Calculated properties

1. a-InGaZnO (In:Ga:Zn = 1:1:2), H atom (neighbours In at 1.80 Å (which has 5 O); nearest O at 2.41 and 2.67 Å) at an O vacancy with one H 4.0 Å away (charge 0; as H on metal; the missing O was bonded to 2 In and 2 Zn; the metals nearest to the vacant site are Ga at 1.8 Å, In at 2.0 Å, Zn at 2.1 Å, Zn at 2.8 Å and Zn at 3.3 Å): r²SCAN (remark: not checked against measurements; a learned potential made the glass; this form is never the stable one in HSE06) isotropic hyperfine constant A_iso of ¹H 15.9 MHz, principal ¹H hyperfine coupling constant of least magnitude 14.6 MHz, intermediate-magnitude principal value of the ¹H hyperfine tensor 15.4 MHz, ¹H hyperfine coupling tensor principal component (largest in magnitude) 17.6 MHz